formula & space group & method & result \\
\hline
tetragonal Ca$_3$N$_4$U & I4/mmm & r2SCAN+rVV10 & calculated density 5.90 g/cm³; ΔE vs. competing phases 12 meV/atom; cohesive energy per atom 5.53 eV/atom \\
rhombohedral BiNaS$_2$ & R$\bar{3}$m & r2SCAN+rVV10 & net magnetization 0.00 μB/atom \\